DFT results

r2SCAN+rVV10 run on (0001)-oriented wurtzite GaN between short-circuited (110)-oriented CoAl electrodes, 8 cation planes thick, CsCl-type CoAl strained to fit the film, abrupt single-domain model, at the interface that the polarization points toward (remark: not checked against measurements) finished: areal density of contacts from the film's Ga to the electrode's Co = 11.4 per nm², shortest length of contacts from the film's Ga to the electrode's Co = 2.39 Å, mean length of contacts from the film's Ga to the electrode's Co = 2.61 Å, areal density of contacts from the film's Ga to the electrode's Al = 11.4 per nm², shortest length of contacts from the film's Ga to the electrode's Al = 2.82 Å, mean length of contacts from the film's Ga to the electrode's Al = 2.85 Å